Calculated properties

r2SCAN run on SrAgAu2In (space group I-4m2) finished: field gradient Vzz (In) = -5.58 ×10²¹ V/m², field gradient's asymmetry (In) = 0.00, quadrupole coupling size (In) = 104 MHz, highest NQR line (In) = 17.4 MHz
r²SCAN+U run on PuCl3 (space group P63/m) finished: sizes of spin moments (with spin-orbit coupling, Pu) = 4.64 μB, net spin moment (with spin-orbit coupling) = 4.85 μB per formula unit
r²SCAN+U shifted to the HSE06 gap run on CsRb5ZnFeO5 (space group Cm) finished: refractive index at long wavelengths = 1.80, electronic permittivity = 3.23, refractive index at 589 nm = 1.87, birefringence at long wavelengths = 0.033, birefringence at 589 nm = 0.049, onset of direct absorption at 1 per μm = 2.63 eV
r2SCAN run on CuHf4S8 (space group F-43m) finished: formation energy = -1.65 eV per atom